Simulation summary

[r2SCAN+rVV10] amorphous Al2SiO5, one N2 molecule, at one cell's bottleneck, in a ring of 4 Al, 2 Si and 6 O atoms, centred 1.95 Å from the nearest atom of the undisturbed glass, closest contact N to O 2.46 Å (remark: a learned potential made the glass; bonds of the glass change): hop distance over the barrier = 4.5 Å, greatest start-to-end displacement of an atom of the glass matrix in the activated hop = 0.3 Å, activation energy for that single hop out of the shallower well (coarser computational settings) = 1.54 eV, diffusion barrier of that individual hop from its more stable site, with coarser settings = 1.74 eV
[rev-vdW-DF2//r2SCAN+rVV10] Cu(111) (clean surface), tricarbonyl(trimethylenemethane)ruthenium adsorbed on a full inhibitor layer of hexanethiol (bound by HexSH → C6H13S* + ½ H2; 6.1 per nm²), lateral cell area: 1.48 nm² (remark: not checked against measurements): molecular adsorption energy, E(surface + molecule) − E(surface) − E(molecule) = -0.23 eV
[ωB97M-V//r2SCAN+rVV10] a-SiO2 with a surface OH coverage of 4.1 per nm², reaction O-H* + Hf(NMe2)4 → O-Hf(NMe2)3* + HNMe2 (Hf(NMe2)4 = tetrakis(dimethylamido)hafnium) at a full inhibitor layer of (3-aminopropyl)triethoxysilane (bound by APTES + H* → SiC7H18NO2* + C2H6O; 1.4 per nm²), lateral cell area: 1.45 nm² (remark: not checked against measurements; one patch of a glass that a learned potential made; the slab has a lower form): ΔE, separated reactants → adsorbed products = -1.26 eV, reaction energy to the fully separated products, referenced to the separated reactants = -1.33 eV
[r2SCAN+rVV10] (001)-oriented polar orthorhombic Hf0.5Zr0.5O2 (space group Pca2_1) between short-circuited tantalum-terminated TaN(111) electrodes, cation-ordered monodomain film of 4 cation layers, rocksalt TaN electrodes strained to the film lattice, sharp interfaces, P relative to cubic fluorite (remark: not checked against measurements): bulk-averaged out-of-plane polar cation–anion offset Δz_bulk = 0.29 Å
[r2SCAN with HSE06 band edges] CuAu-ordered GaAlAs2 (P-4m2), interstitial Zn, an ordered alloy (remark: a lower state may be missing; a charge may not be stable): (+1/+2) defect level above the top of the valence band = 1.01 eV, (+1/+2) defect level below the bottom of the conduction band = 0.84 eV, (0/+1) defect level above the top of the valence band = 1.21 eV, (0/+1) defect level below the bottom of the conduction band = 0.64 eV
[RPBE//rev-vdW-DF2] SiH4 adsorbed on Si-terminated C54-TiSi2(111) precovered with 8.8 Br per nm², 1.36 nm² cell (remark: the same calculation in rev-vdW-DF2 missed its lab check on clean surfaces; the surface itself rearranges; the layer rearranges into a lower form than its reference; the layer has a lower arrangement that the search missed; the search may have missed a lower arrangement of the layer; may include a further rebuilding of the surface; the layer is metastable): E_ads (negative if bound) = 0.17 eV
[r2SCAN + Boltzmann transport] MgAl2 (I41/amd, no. 141) (remark: this method missed its lab check): electrical resistivity due to phonon scattering at 373 K, current along a = 7.01 μΩ·cm, ρ_ph along the c axis at 373 K = 8.37 μΩ·cm, directionally averaged electron-phonon resistivity at 373 K = 7.41 μΩ·cm
[RPBE] Si (Fd-3m, no. 227), ordered alloy with In substituting for 1 of 16 Si atoms, Si15In (F-43m), uncharged cell, pure shear stress on (111) along [11-2], other stresses zero: true stress in shear at 1.4% strain = 0.47 GPa, true stress in shear at 3.5% strain = 1.18 GPa, true stress in shear at 7% strain = 2.42 GPa, true stress in shear at 10.5% strain = 3.60 GPa, true stress in shear at 14% strain = 4.55 GPa, true stress in shear at 17.5% strain = 5.26 GPa
[transition-state theory on CCSD(T)//PBE0-D3(BJ) with Lindemann falloff] the gas-phase reaction Al(Me-amd)Cl2 → Al(CH3)Cl2 + CH3NCNCH3, Me-amd: N,N'-dimethylacetamidinate (remark: the same calculation in ωB97M-V missed its lab check on main-group rates; the saddle lies below the separated products; a bond opens before this saddle, over an unknown barrier): log10(k_max / s⁻¹) at 300 °C in 100 Pa N2, with k_max an upper bound on the rate constant = -10.0
[TASK on r2SCAN geometries] InAs (F-43m) with Si on 6.25% of the In sites (1.1×10²¹ cm⁻³), periodic array of neutral dopants, at the undoped r2SCAN+rVV10 lattice, no spin-orbit coupling (remark: the same calculation in HSE06 missed its lab check; the sampled k-points may miss some valleys): optical bandgap increase of the undoped host with as many excess electrons in a homogeneous neutralizing background = 1.499 eV, optical mass m_opt with the donors replaced by host atoms and jellium at the same free-electron count = 0.272 m_0, unscreened plasma energy E_p of the undoped host with an equal conduction-electron density on a uniform positive background = 2.38 eV
[LAK ΔSCF on r2SCAN geometries] amorphous In-Ga-Zn oxide (In:Ga:Zn = 3:2:1), In atom (neighbours O at 2.14, 2.14, 2.19, 2.20 and 2.31 Å; H at 1.86 Å; nearest metal Ga at 3.01 Å; 1.86 Å from the defect) at an O vacancy holding one H (charge +1; as H on metal; the missing O was bonded to 3 In and 1 Ga; nearest metals Ga at 2.1 Å, In at 2.2 Å, In at 2.3 Å, In at 2.6 Å and Zn at 3.6 Å) (remark: not checked against measurements; a learned potential made the glass; without the cell's charged background, about 0.2 eV higher per unit of positive charge): In 3d XPS binding energy shift vs. the mean over In atoms in the defect-free film = -0.02 eV
[transition-state theory on rev-vdW-DF2//r2SCAN+rVV10] W(110) (clean surface), reaction Hf(NEtMe)4 → Hf(NEtMe)3* + NEtMe* (Hf(NEtMe)4 = tetrakis(ethylmethylamido)hafnium) at a full inhibitor layer of 3-hexyne (bound by hexyne → C6H9* + ½ H2; 3.4 per nm²), less one molecule per cell,, 1.48 nm² surface unit cell, gas-phase pressure of 10 Pa (remark: not checked against measurements; from a constrained structure, not a true saddle; the final products' energy is unknown; with estimated vibrations): log10 of net reaction events per site per second at 150 °C, disregarding competing reactions = -56.3, log10 of net reaction events per site per second at 250 °C, disregarding competing reactions = -46.9, log10 of net reaction events per site per second at 350 °C, disregarding competing reactions = -40.5